Computed values

According to r2SCAN, In7GaSb5As3 (P3m1) has a theoretical band gap of 0.00 eV.